With RPBE//rev-vdW-DF2, we obtain for the dissociation of adsorbed BCl3 into adsorbed BCl2 and Cl on Rh(111) (remark: not checked against measurements) a reaction energy at infinite separation of the adsorbed species of -0.73 eV. Calculations on Pd solute at the Σ9(114)[1-10] STGB in bcc Mo (one solute per 0.84 nm² of boundary area) with DFT (PBEsol) (remark: only its sign in r2SCAN was checked against measurements) yield a Rice-Wang change in work of separation per solute atom, solute at its most stable site on either fracture surface (negative if embrittling) of -0.80 eV. Calculations on CsCl-type ScAg (r2SCAN-relaxed structure) with LAK + Boltzmann transport with a constant mean free path (remark: the same calculation in r2SCAN missed its lab check) yield a Hall carrier concentration nH at 295 K (from the magnitude of the mean RH) of 11.3 ×10²² cm⁻³ and a μH/λ at 295 K (mean free path λ in nm) of 0.578 cm² V⁻¹ s⁻¹. With harmonic transition-state theory on optB88-vdW//rev-vdW-DF2, we obtain for the reaction RhI* → Rh* + I* on Si-terminated MnP-type RhSi(011) (axes b < a < c) (remark: the same calculation in rev-vdW-DF2 missed its lab check on barriers) a log10 k_fwd (s⁻¹) at 200 °C of 6.9, a log10 k_fwd (s⁻¹) at 300 °C of 8.0, a log10 k_fwd (s⁻¹) at 400 °C of 8.6 and a log10 of the reverse reaction rate per site in s⁻¹ at unit coverages and 300 °C of 13.1. Calculations on the band of the wag of SiH2 bonded to Cl and Ge (one mode per cell) at the reacting site after the step SiH2Cl2(g) → SiH2Cl* + Cl* (at two bonded surface atoms (bare Ge and bare Ge)) on otherwise hydrogen-terminated Si(110) surface (cell covering 1.3 square nanometres) with DFT (PBEsol) (remark: the product may have lower forms) yield a harm. freq. of 749 1/cm. Calculations on a Ga atom (bonded to 4 O; 3.68 Å from the defect) at an O vacancy holding one H (charge -1; as H on metal; the missing O was bonded to 1 In, 1 Ga and 1 Zn; nearest metals Zn at 1.6 Å, Ga at 2.1 Å, In at 2.7 Å, In at 3.6 Å and In at 3.7 Å) in low-density amorphous InGaZnO4 (5.24 g/cm³) with r2SCAN meta-GGA (remark: such values missed their lab check; a learned potential made the glass; metals trap two of the electrons, and in HSE06 such forms are almost never as stable as charge +1; includes a lasting rearrangement of the glass) yield a ⁷¹Ga C_Q of 13.6 MHz and an asymmetry parameter η of the electric field gradient tensor of 0.58. With rev-vdW-DF2, we obtain for atomic N adlayer on Ru(10-11) (0.93 nm² of surface per periodic cell) an E_f per adsorbate at 1.1 nm⁻² (average, referenced to N2(g)) of -1.18 eV, an E_f per adsorbate at 4.3 nm⁻² (average, referenced to N2(g)) of -1.04 eV, an E_f per adsorbate at 7.6 nm⁻² (average, referenced to N2(g)) of -0.82 eV, an E_f per adsorbate at 8.6 nm⁻² (average, referenced to N2(g)) of -0.76 eV, an E_f per adsorbate at 9.7 nm⁻² (average, referenced to N2(g)) of -0.61 eV and an E_f per adsorbate at 11.9 nm⁻² (average, referenced to N2(g)) of -0.30 eV. With DLPNO-CCSD(T)/CBS//B3LYP-D4 plus ωB97M-V/SMD solvation, we obtain for the aqueous reaction H3PO4 + Hf(OH)3(NHHf(OH)3) → P(O)(OH)2(OHf(OH)3) + Hf(OH)3(NH2) (non-ionized species at 1 mol·L⁻¹ in pure water, solvent not modeled explicitly) (remark: checked against only a few measurements) a reaction free energy at 25 °C of -93.7 kJ mol⁻¹. Calculations on a Zn atom (bonded to 5 O; to 4 O without the defect; 3.77 Å from the defect) at interstitial H (charge -1; as H on metal; nearest metals Ga at 1.5 Å, Ga at 2.3 Å, Zn at 2.5 Å, Zn at 3.0 Å and Ga at 3.1 Å) in amorphous In-Ga-Zn-O (In:Ga:Zn = 1:1:4) with r2SCAN meta-GGA (remark: such values missed their lab check; a learned potential made the glass; usually not the lowest form at this charge) yield a ⁶⁷Zn quadrupole coupling C_Q (eQV_zz/h) of 16.2 MHz and an asymmetry parameter η of the electric field gradient tensor of 0.59. With DFT (PBEsol), we obtain for S segregated at the Σ9 (114)[1-10] symmetric tilt grain boundary in fcc Cu (one solute per 1.08 nm² of boundary area) (remark: only its sign in r2SCAN was checked against measurements) a Rice-Wang change in work of separation per solute atom, solute at its most stable site on either fracture surface (negative if embrittling) of -1.85 eV. With optB88-vdW//rev-vdW-DF2, we obtain for the dissociation of adsorbed Al(CH3CH(CH2)CH3)3 into adsorbed Al(CH3CH(CH2)CH3)2 and CH3CH(CH2)CH3 on Al/Ni-terminated NiAl(110) (remark: the same calculation in rev-vdW-DF2 missed its lab check) a forward barrier Ea,fwd, referenced to the adsorbed reactant of 0.13 eV and a saddle-point energy with respect to the gaseous reactant of -1.23 eV. With r2SCAN-D4//ωB97X-D3(BJ), we obtain for the gas-phase dissociative electron attachment e⁻ + WClBr2 → WBr2⁻ + Cl (remark: not checked against measurements; a ground state's spin is unsure) a thermochemical onset at 0 K of 2.50 eV. With LAK on r2SCAN geometries, we obtain for a Ga atom (bonded to 4 O at 1.85 to 1.93 Å) in a-Ga2O3 (pristine structure from quench run 3) (remark: such values missed their lab check; a learned potential made the glass) a ⁷¹Ga C_Q of 24.7 MHz. With ωB97M-V//r2SCAN+rVV10, we obtain for the reaction [C6H6N]* + GaMe3 → Me* + [C6H6N]GaMe2 (GaMe3 = trimethylgallium) at a full inhibitor layer of aniline (bound by aniline + OH* → C6H6N* + H2O; 4.5 per nm²) on OH-terminated amorphous Al2O3 (7.2 OH nm⁻²) (cell footprint 1.11 nm²) (remark: not checked against measurements; one patch of a glass that a learned potential made; the slab has a lower form) a ΔE, separated reactants → separated products of 2.26 eV. With binary-encounter-Bethe (BEB) theory on Hartree-Fock orbitals with an ωB97M-V threshold, we obtain for gaseous CF2Cl (name: chlorodifluoromethyl radical) (remark: not checked against measurements) a Maxwellian-averaged ionization rate coefficient at an electron temperature of 2 eV of 6.9e-17 m³/s, a Maxwellian-averaged ionization rate coefficient at an electron temperature of 3 eV of 6.4e-16 m³/s, a Maxwellian-averaged ionization rate coefficient at an electron temperature of 5 eV of 4.9e-15 m³/s and a Maxwellian-averaged ionization rate coefficient at an electron temperature of 10 eV of 3.1e-14 m³/s. Calculations on the gas-phase dissociation CrO2H(OiPr)⁺ (rearranged) → Cr(O)H(OiPr) + O⁺ with ωB97M-V//ωB97X-D3(BJ) (remark: not checked against measurements; the double hybrid and the other functionals disagree) yield a ΔE of dissociation at 0 K of 10.81 eV.